Calculated properties

We ran r2SCAN on Al2 Ga2 Mg1 O8 Zn1 (Imm2, #44) (-1.5% biaxial strain in the (001) plane, other dimensions held) and found that its median energy of the optical transitions is 12.33 eV, its energy relative to the unstrained cell is 6.560 meV/atom and its mean in-plane stress, positive in tension is -6.969 GPa.
We ran TASK on Mg1 Pb3 Se2 Te2 (Cmm2, #35) and found that its median energy of the optical transitions is 3.756 eV.
When O6 Sn1 Y2 Zn1 (C2/m, #12) (at 7.5 GPa) is calculated with TASK, the median energy of the optical transitions is 10.64 eV.
We ran PBEsol on Fr2NiH4 (I4/mmm) (at 3 GPa) and found that its median energy of the optical transitions is 6.507 eV.
We ran r2SCAN on cubic zinc peroxide and found that its median energy of the optical transitions is 10.06 eV.
We ran rev-vdW-DF2 on 2H-tungsten ditelluride (at 2 GPa) and found that its median energy of the optical transitions is 3.283 eV.
We ran PBEsol on CaBi2Ta2O9 (calcium bismuth tantalate) (I4/mmm, #139) and found that its median energy of the optical transitions is 6.139 eV.
We ran r2SCAN on cinnabar-type cadmium telluride and found that its median energy of the optical transitions is 3.682 eV.